Compound & Symmetry & Case & Functional & Result \\
\hline
AlTa$_{5}$Si$_{2}$ & I4/mcm & - & MS-PBEl & density of electronic states g(E) within roughly 0.4 eV on either side of the Fermi level 0.283 states/eV per atom \\
HgTlLiTe$_{2}$ (110) surface & C2/m & 8.6 Å film & PET-OMAD-S (machine-learned potential) & surface energy 0.29 J/m² \\
In$_{2}$MgSe$_{4}$ (101) surface & I$\bar{4}$2m & 5.2 Å film & HSE12 & theoretical E$_{g}$^dir 2.812 eV \\
Sb2S2Te & R3m & - & r²SCAN+D3(BJ) & lattice parameter a 4.020 angstrom; c-axis length 28.68 angstrom \\